quartz (SiO2) [P3221], under uniaxial strain of +1% in the [0001] direction
functional: PBE0@PBE
theoretical band gap Eg: 8.27 eV
experiment: unstrained SiO2 (quartz, P3121): band gap = 9.0 eV (approximate)